DFT results

Compound & Space group & Case & Functional & Remark & Result \\
\hline
YScGa2N4 & P4mm & - & PBEsol & - & V/N 11 Å³ per atom \\
HfAg & Pmma & - & r2SCAN & - & formation energy per atom 0.1 eV/atom \\
PtAl & C2/m & - & optB86b-vdW & - & DOS within ~0.2 eV of E_F 0.191 states/eV per atom; mean Fermi speed 7.618 10⁵ m/s; Drude ħω_p (rms average over x, y and z) 4.877 eV; orientation-averaged ρλ product 18.45 10⁻¹⁶ Ω m² \\
Nb2Pt3 & I4/mmm & - & PBEsol & - & DOS within ~0.2 eV of E_F 0.975 states/eV per atom \\
TiV2CN2 & P-3m1 & - & PBEsol & doubtful & ρ_ab (phonon-limited, 300 K) 58.15 μΩ·cm; c-axis ρ_e-ph at 300 K 53.98 μΩ·cm; electron-phonon coupling constant λ 1.556; electron mean free path at 300 K 1.263 nm \\
ZrPd5Ga & P4/mmm & - & r2SCAN & - & cell length a 4.010 angstrom; lattice constant c 7.006 angstrom; density 10.21 g/cc; mean NN distance 2.603 angstrom \\
NbGa & Cmcm & - & HSE06 & - & softest optical mode frequency at q = 0 (negative if unstable) 89.91 cm-1 \\
V5Ga & Cmmm & - & r2SCAN & - & formation energy per atom -0.2 eV/atom \\
Ca2PdNiZn & Imm2 & at 5 GPa & r2SCAN & - & cell length a 4.117 angstrom; b lattice parameter 8.469 angstrom; lattice constant c 5.394 angstrom; density 5.486 g/cc; mean NN distance 2.626 angstrom; minimum distance from Pd to its nearest neighbors 2.567 angstrom \\
Ag2Sb2Se3S3 & Cm & - & r²SCAN+D4+SOC & doubtful: it includes the strain energy of another functional's geometry & formation energy per atom -0.1 eV/atom \\
Ba2Zn2OSe2F2 & I4/mmm & - & PBEsol & - & softest optical mode frequency at q = 0 (negative if unstable) 42.23 cm-1; average ε_∞ 5.478; long-wavelength index of refraction (isotropic average) 2.341; optical birefringence (extraordinary minus ordinary) -0.274 \\
TiMo2AlC2 MAX phase & - & - & PET-MAD-S 1.6 (machine-learned potential) & - & softest optical mode frequency at q = 0 (negative if unstable) 61.22 cm-1 \\